Computed values

| Formula | Symmetry | System | Functional | Result | measured |
|---|---|---|---|---|---|
| MoSTe | R3m | - | LDA | calculated min. direct gap 1.490 eV | - |
| cubic titanium(IV) oxide | Fm-3m | - | PBE | directionally averaged hole effective mass (harmonic mean) 0.572 m_e | TiO2 (anatase, I41/amd): hole mass = 0.8 m_e (298 K) |
| Re4S5Te3 | Pm | - | vdW-DF-cx | electronic DOS in a window of about ±0.4 eV centered on the Fermi energy 0.341 states/eV per atom | - |
| NbTiPb2O6 | P4/mmm | uniaxially strained by -1.5% along [110] | PBEsol | V/N 12.6 Å3/atom | - |
| TiNF | F-43m | on the lattice of HfNF | LDA | calculated min. direct gap 1.993 eV | - |
| Zn2InAl3O8 | Cm | -3% biaxial strain in the (010) plane | PBE | V/N 10.5 Å3/atom | - |
| Zn2Cd5SSe6 | R3m | - | PBE | calculated min. direct gap 0.823 eV | - |
| VLaPb2O6 | Pmm2 | - | PBE | calculated min. direct gap 1.450 eV | - |
| CO2 | P6222 | at 6 GPa | r2SCAN | calculated energy gap 7.29 eV | - |
| ZrHf3O8 | P-4m2 | - | MACE-MPA-0 (machine-learned potential) | V/N 11.4 Å3/atom | - |
| NiMgAsCl | P-6m2 | - | PBEsol | calculated energy gap 0.00 eV | - |
| MoWSTe3 | P3m1 | - | HSEsol | calculated min. direct gap 1.042 eV | - |